Simulation summary

According to DFT (r2SCAN), rhombohedral I2KTl in No. 160 (in the unit cell of RbTlI2) (remark: without LO-TO splitting) has a highest phonon wavenumber at q = 0 (without LO–TO splitting) of 98 1/cm.

At the hybrid DFT (HSE06) level, cadmium germanium phosphide chalcopyrite (uniaxially strained by -1% along [001]) shows a lowest optical phonon frequency at Γ (imaginary shown as negative) of 66.51 1/cm.

According to DFT (r2SCAN), monoclinic HgMg5O6 in No. 10 has a hole effective mass (harmonic mean over directions) of 1.162 m_0.

According to DFT-LDA, trigonal SSe4Sn6Te in No. 156 (remark: doubtful: it includes the strain energy of another functional's geometry) has a heat of formation of -0.42 eV per atom.

At the rev-vdW-DF2 level, triclinic AgI6Sr in No. 2 (remark: doubtful: it includes the strain energy of another functional's geometry) shows a heat of formation of -0.96 eV per atom.

According to SevenNet-0 (machine-learned potential), rhombohedral IrNi3Zr2 in No. 166 has a lowest optical phonon frequency at Γ (imaginary shown as negative) of 65.90 1/cm.

According to MACE-MPA-0 (machine-learned potential), triclinic Ba4GeO12Si3 in No. 1 has a bulk modulus K of 52 GPa.

According to rVV10, trigonal Hf3S5Te in No. 156 has a lowest optical phonon frequency at Γ (imaginary shown as negative) of 18.17 1/cm.

According to HSE12s, CrAlF6 in R-3 has a lowest optical phonon frequency at Γ (imaginary shown as negative) of 91.94 1/cm.

At the mBEEF level, La2NiPd in P4/mmm (remark: doubtful) shows an avg. Fermi velocity v_F of 4.528 10⁵ m/s.

According to hybrid DFT (HSE06), CaSnO3 in Imma has a calculated bandgap energy of 3.92 eV. In experiments on CaSnO3 (orthorhombic perovskite), the band gap is 4.4 eV.

At the r2SCAN+D3(BJ) level, Ge4S7Te in Pm (on the lattice of Hf4S7Te) (remark: without LO-TO splitting) shows a highest phonon wavenumber at q = 0 (without LO–TO splitting) of 352 1/cm.